DFT results

We ran DFT (r2SCAN) on N_i at the Si core of the Lomer edge dislocation in SiC (F-43m) (Burgers vector 1/2⟨110⟩, line along ⟨110⟩, glide plane (001), core structure: 5/7 ring, one defect per 12.3 Å of line) (remark: the crystal between the cell's cores is strongly sheared) and found that its nearest-neighbour distance of N in the bulk, charge state +1 is 1.32 angstrom, its q_Löwdin(N), bulk, defect charge +1 is -0.62 e and its Hirshfeld-projected atomic moment of nitrogen in the bulk for defect charge +1 is 0.11 μB.